formula	space group	theory	remark	result
Rh9Y4Si5	R-3m	r2SCAN meta-GGA	-	cell volume per atom 16.3 Å3/atom
Pnnm Zr2Se(100) on Pm-3m TbZn(110)	-	r2SCAN+rVV10	-	work of separation per unit area 1.82 J m-2; shortest film–substrate distance 2.72 Å; contact potential 0.331 eV
InTe(111) deposited on Bi2Te2Se(0001)	-	r2SCAN+rVV10	-	shortest film–substrate distance 3.33 Å; potential step due to the interface dipole -0.244 eV
Ho(10-10) deposited on TiSi2(010) (Cmcm)	-	r2SCAN+rVV10	-	work of separation per unit area 3.38 J m-2; shortest film–substrate distance 2.66 Å; contact potential -1.80 eV
hexagonal C(0001) deposited on CaUO4(01-12)	-	r2SCAN+rVV10	-	shortest film–substrate distance 3.13 Å; potential step due to the interface dipole -0.315 eV
TbHg(111) deposited on LiNbO2(0001)	-	r2SCAN+rVV10	-	shortest film–substrate distance 2.41 Å
MgO(100) deposited on ZnAl2O4(100)	-	r2SCAN+rVV10	-	shortest film–substrate distance 1.84 Å
Pm-3m BaSnO3(110) on F-43m BAs(110)	-	r2SCAN+rVV10	-	work of separation per unit area 2.23 J m-2; shortest film–substrate distance 1.40 Å; potential step due to the interface dipole -0.389 eV
Hf(10-11) deposited on As2Se3(010), coincidence cell 2	-	r2SCAN+rVV10	this method failed a lab check: work of separation	work of separation per unit area 3.13 J m-2
Pb5Te4Se	I4/mmm	r2SCAN+rVV10	-	ΔE_f -0.51 eV per atom
Ir(110) deposited on Cu3VSe4(110)	-	r2SCAN+rVV10	-	shortest film–substrate distance 2.45 Å; potential step due to the interface dipole -0.938 eV
ThTe(110) deposited on Bi4Se3(0001)	-	r2SCAN+rVV10	-	work of separation per unit area 1.50 J m-2; shortest film–substrate distance 2.86 Å; contact potential -2.37 eV